Task: estimate the GGA-PBEsol result for Ga<sub>2</sub>ScAl<sub>3</sub>N<sub>4</sub>P<sub>2</sub> [Cm] (+1% biaxial strain parallel to (001)).
Answer: calculated band gap 0.00 eV

Task: estimate the SCAN+rVV10 result for Ru<sub>3</sub>Al<sub>2</sub>Si [Cmmm] (+3% biaxial strain parallel to (100)).
Answer: calculated band gap 0.00 eV

Task: estimate the GGA-PBEsol result for ScAgLi<sub>2</sub> [Fm-3m] (lattice fixed to that of ScAgZn<sub>2</sub>).
Answer: calculated band gap 0.00 eV

Q: What does HSE12s give for Pd<sub>2</sub>AgAuZn [Cmcm]?
A: The calculated band gap is 0.00 eV.